First-principles data

| formula | symmetry | system | functional | result |
|---|---|---|---|---|
| Ga3PtZr4 | Pmm2 | Pd(Pt), substitution level 1/4 | DFT-PBEsol | density of states within about 0.4 eV of the Fermi level 0.749 states/eV per atom |
| ordered Mg0.2Cd0.6Zn0.2S0.6Se0.4 | Cm | - | DFT-r2SCAN | mean electron effective mass 0.17 m_e |